{"formula": "α-cristobalite SiO2(101) with 4.9 single silanols per nm²", "case": "F atom (in ClF2; bonded to Cl; F-Cl 1.64 Å) of reacted ClF3 (split into ClF2HO (with OH from the slab, with no bond to the surface) and F (on Si)), coverage 0.61 per nm²", "xc": "HSE06 ΔSCF on r2SCAN+rVV10 geometries", "remark": "not checked against measurements; other products may be lower; less sure, as electrons probably drifted into a level that the hole pulls down", "F 1s core-electron binding energy (CEBE) shift referenced to the mean CEBE of the inequivalent F atoms attached to Cl in an isolated ClF3 molecule [eV]": -0.60}
{"formula": "a-Al2O3 functionalized with OH at 7.2 groups/nm²", "case": "F atom (in a molecule with no bond to the surface; bonded to C; one of 3 alike) of intact adsorbed CF3COOH, adsorbate coverage of 0.90 per nm²", "xc": "r2SCAN ΔSCF on r2SCAN+rVV10 geometries", "remark": "not checked against measurements; one small patch, and a learned potential made the glass; the surface is metastable, as it has a lower form; at best metastable, as a reacted form is lower", "F 1s core-electron binding energy shift (ΔCEBE) relative to F bound to C in an isolated CF3COOH molecule [eV]": -0.99, "initial-state part of BE(F 1s) − BE(1s of C-bonded F in CF3COOH gas) [eV]": 0.07, "final-state relaxation contribution to the F 1s chemical shift from fluorine bonded to carbon in the free CF3COOH molecule [eV]": -1.06}
{"formula": "Si(100)-(2×1), with one H on each dimer atom", "case": "F atom (in F2Si; bonded to Si; one of 2 alike) of reacted SiF2 (inserted into a surface Si-Si bond), coverage 0.85 per nm²", "xc": "PBEsol ΔSCF on r2SCAN+rVV10 geometries", "remark": "not checked against measurements; other products may be lower", "F 1s core-electron binding energy shift (ΔCEBE) relative to F bound to Si in an isolated SiF2 molecule [eV]": -2.52}
{"formula": "hydroxylated monoclinic ZrO2(-111), with 4.5 bridging OH per nm²", "case": "F atom (bonded to Zr of the surface; accepting an H bond from O; one of 2 alike) of reacted F2 (split into 2 × F (on Zr)), coverage 0.75 per nm²", "xc": "PBEsol ΔSCF on r2SCAN+rVV10 geometries", "remark": "not checked against measurements; other products may be lower", "ΔBE(F 1s) vs. F bonded to F in F2(g) [eV]": -8.30}
{"formula": "hydroxylated monoclinic HfO2 (-111) facet with 2.3 terminal OH and 2.3 μ-OH groups per nm²", "case": "F atom (bonded to C, and to Hf of the surface) of intact adsorbed hexafluoroacetylacetone (enol), adsorbate coverage of 0.76 per nm²", "xc": "HSE06 ΔSCF on r2SCAN+rVV10 geometries", "remark": "not checked against measurements; at best metastable, as a reacted form is lower; a bond of the surface opens", "F 1s core-electron binding energy (CEBE) shift referenced to an isolated Hhfac molecule (F attached to C, 1.35 Å from the adjacent heavy atom) [eV]": -1.42}
{"formula": "bare NiAl (110) substrate", "case": "F atom (bonded to Al of the surface) of reacted NF3 (split into N (on Al and Ni) and 3 × F (on Al)), adsorbate coverage of 1.08 per nm²", "xc": "PBEsol ΔSCF on r2SCAN+rVV10 geometries", "remark": "not checked against measurements; other products may be lower", "F 1s XPS chemical shift referenced to F bonded to N in the free NF3 molecule after addition of the adsorbate-free surface's work function [eV]": -6.41}
{"formula": "bare, unpassivated NiSi(010) (space group No. 62, Pnma setting, b shortest)", "case": "F atom (bonded to Mo; 4.3 Å above the adsorbate-free surface's top heavy atom; one of 2 alike) of intact adsorbed MoF6, adsorbate coverage of 0.89 per nm²", "xc": "PBEsol ΔSCF on r2SCAN+rVV10 geometries", "remark": "not checked against measurements; the thin slab distorts; the surface is metastable, as it has a lower form; partly dissociated, with a bond stretched by over 18%; at best metastable, as a reacted form is lower; a charge-transfer final state, so the main line may lie higher", "F 1s XPS chemical shift referenced to F bonded to Mo in the free MoF6 molecule after addition of the adsorbate-free surface's work function [eV]": -4.26}
{"formula": "bare Rh(111)", "case": "F atom (bonded to 3 Rh of the surface; one of 2 alike) of reacted XeF2 (split into Xe (on Rh) and 2 × F (on Rh)), coverage 1.01 per nm²", "xc": "RPBE ΔSCF on r2SCAN+rVV10 geometries", "remark": "not checked against measurements; other products may be lower", "F 1s XPS chemical shift referenced to F bonded to Xe in the free XeF2 molecule after addition of the adsorbate-free surface's work function [eV]": -3.56}
{"formula": "Ir(111), with a quarter layer of O in fcc hollows (2×2)", "case": "F atom (bonded to W; one of 4 alike) of intact adsorbed WF6, coverage 0.98 per nm²", "xc": "RPBE ΔSCF on r2SCAN+rVV10 geometries", "remark": "not checked against measurements; partly dissociated, with a bond stretched by over 18%; a bond of the surface opens", "F 1s XPS chemical shift referenced to F bonded to W in the free WF6 molecule after addition of the adsorbate-free surface's work function [eV]": -4.21}
{"formula": "clean C54-TiSi2(001)", "case": "F atom (in F4W; bonded to W; one of 2 alike) of reacted WF6 (split into F4W (on Si and Ti), F (on Si and Ti) and F (on Ti)), adsorbate coverage of 0.64 per nm²", "xc": "PBEsol ΔSCF on r2SCAN+rVV10 geometries", "remark": "not checked against measurements; the thin slab distorts; the surface is metastable, as it has a lower form; other products may be lower", "F 1s XPS chemical shift referenced to F bonded to W in the free WF6 molecule after addition of the adsorbate-free surface's work function [eV]": -4.90}
{"formula": "cubic CaF2", "case": "(Vac_Ca + H_i) complex, charge -1, atom: F with 1 H at 1.11 Å, 1 F at 2.26 Å and 3 Ca at 2.48 to 2.53 Å, 1.1 Å from the defect", "xc": "PBEsol ΔSCF on r2SCAN geometries", "remark": "such values missed their lab check, which had only other elements", "F 1s XPS chemical shift relative to the defect-free host [eV]": 1.13}
{"formula": "bare W(110)", "case": "F atom (bonded to 2 W of the surface) of reacted SF6 (split into FS (on W) and 5 × F (on W)), coverage 0.88 per nm²", "xc": "r2SCAN ΔSCF on r2SCAN+rVV10 geometries", "remark": "not checked against measurements; other products may be lower", "F 1s XPS chemical shift referenced to F bonded to S in the free SF6 molecule after addition of the adsorbate-free surface's work function [eV]": -5.51, "initial-state component of the F 1s binding energy shift with respect to F bound to S in gaseous SF6, vacuum-referenced by adding the adsorbate-free surface's work function [eV]": -1.31, "F 1s core-level shift minus its initial-state part, both relative to F bonded to S in gas-phase SF6 and with the adsorbate-free surface work function added [eV]": -4.20}
{"formula": "InGaZnO4", "sg": "P2/m", "case": "(F_i + F_i) complex, Ga and Zn ordered in rows, charge -2, on the O site with 2 Ga at 1.90 Å and 2 Zn at 1.99 to 2.34 Å, atom: F with 1 Ga at 1.87 Å, 2 Zn at 1.99 to 2.18 Å and 2 O at 2.37 to 2.42 Å, part of the defect", "xc": "PBEsol ΔSCF on r2SCAN geometries", "remark": "such values missed their lab check, which had only other elements", "F 1s binding energy minus that of fluorine substituting for oxygen in charge state +1 [eV]": -1.90}
{"formula": "Mo(110) slab with a p(2×1) array of O adatoms in threefold-coordinated hollows (½ monolayer)", "case": "F atom (bonded to 3 Mo of the surface) of adsorbed atomic F, adsorbate coverage of 0.89 per nm²", "xc": "RPBE ΔSCF on r2SCAN+rVV10 geometries", "remark": "not checked against measurements", "F 1s XPS chemical shift referenced to F bonded to H in the free HF molecule after addition of the adsorbate-free surface's work function [eV]": -5.09}
{"formula": "bare TiN (100) substrate", "case": "F atom (bonded to Ti of the surface; one of 2 alike) of reacted F2 (split into 2 × F (on Ti)), adsorbate coverage of 0.86 per nm²", "xc": "RPBE ΔSCF on r2SCAN+rVV10 geometries", "remark": "not checked against measurements; other products may be lower", "F 1s binding energy shift relative to F bonded to F in gas-phase F2, after adding the work function of the adsorbate-free surface [eV]": -10.23}
{"formula": "4H-SiC", "case": "(B_C + F_C) complex, 4H polytype, charge 0, on the C site with 4 Si at 1.89 Å, atom: F with 2 Si at 1.78 to 1.79 Å, part of the defect", "xc": "PBEsol ΔSCF on r2SCAN geometries", "remark": "such values missed their lab check, which had only other elements", "F 1s binding energy minus that of fluorine substituting for carbon in charge state +1 [eV]": -0.34}
{"formula": "O-precovered Ru(0001) (0.25 ML, hcp sites, 2×2)", "case": "F atom (bonded to Ta; one of 4 alike) of intact adsorbed TaF5, adsorbate coverage of 0.99 per nm²", "xc": "r2SCAN ΔSCF on r2SCAN+rVV10 geometries", "remark": "not checked against measurements", "F 1s binding energy shift relative to F bonded to Ta in gas-phase TaF5 (1.84 Å from its heavy neighbor), with the adsorbate-free surface's work function added [eV]": -3.70, "initial-state part of the F 1s shift (relative to F bonded to Ta in gaseous TaF5, 1.84 Å from its heavy neighbour, after adding the adsorbate-free surface's work function) [eV]": -1.35, "final-state (screening) part of the F 1s shift (relative to F bonded to Ta in gaseous TaF5, 1.84 Å from its heavy neighbour, after adding the adsorbate-free surface's work function) [eV]": -2.35}
{"formula": "amorphous Si3N4 bearing 4.3 NH2 groups and 4.3 NH groups per square nanometer", "case": "F atom (bonded to Cl; accepting an H bond from N; one of 3 alike) of intact adsorbed ClF3, adsorbate coverage of 0.86 per nm²", "xc": "HSE06 ΔSCF on r2SCAN+rVV10 geometries", "remark": "not checked against measurements; one small patch, and a learned potential made the glass; the surface is metastable, as it has a lower form; at best metastable, as a reacted form is lower; less sure, as electrons probably drifted into a level that the hole pulls down", "shift in fluorine 1s binding energy from that of fluorine bonded to chlorine at a distance of 1.71 Å in ClF3 vapour [eV]": -3.99}
{"formula": "bare RuAl(110)", "case": "F atom (bonded to Ti, and to Al of the surface; one of 2 alike) of intact adsorbed TiF4, coverage 1.00 per nm²", "xc": "r2SCAN ΔSCF on r2SCAN+rVV10 geometries", "remark": "not checked against measurements", "F 1s XPS chemical shift referenced to F bonded to Ti in the free TiF4 molecule after addition of the adsorbate-free surface's work function [eV]": -3.46, "initial-state component of the F 1s binding energy shift with respect to F bound to Ti in gaseous TiF4, vacuum-referenced by adding the adsorbate-free surface's work function [eV]": -0.85, "F 1s core-level shift minus its initial-state part, both relative to F bonded to Ti in gas-phase TiF4 and with the adsorbate-free surface work function added [eV]": -2.61}